r2SCAN run on Li2CN2 (R-3m, no. 166) finished: density = 1.70 g/cm3, energy above the convex hull of competing phases = 8 meV atom⁻¹, energy of cohesion = 4.83 eV/atom; vs experiment: Li2CN2 (tetragonal, I4/mmm): density 1.51 g/cm³
r2SCAN run on MgIn2Se4 (P-1, no. 2) finished: average volume per atom = 28 Å3/atom